{"formula": "intermetallic Ti8CuNi2Pt", "sg": "I4/mmm, no. 139", "xc": "LDA", "N(E) within ~0.4 eV of E_F [states/eV per atom]": 0.865}
{"formula": "HfPd2Te6 (hafnium palladium telluride)", "sg": "P-3m1, no. 164", "xc": "r2SCAN+D3(BJ)", "N(E) within ~0.4 eV of E_F [states/eV per atom]": 0.468}
{"formula": "intermetallic TiIr2", "sg": "C2/m, no. 12", "case": "Fe substituting for Ir (next to 7 Ir and 5 Ti), 1 in 24", "xc": "r2SCAN+rVV10", "N(E) within ~0.4 eV of E_F [states/eV per atom]": 0.575, "spin polarisation in the vicinity of the Fermi level [%]": -1.97, "net magnetic moment of the simulation cell (spin only) [Bohr magnetons]": 1.979, "maximum local spin moment [Bohr magnetons]": 2.704}
{"formula": "TiNb2Ge6 (titanium niobium germanide)", "sg": "C222, no. 21", "case": "neutral Ge vacancy defect (next to 5 Ge, 2 Nb and 3 Ti), 36-atom cell", "xc": "GGA-PBEsol", "N(E) within ~0.4 eV of E_F [states/eV per atom]": 0.396}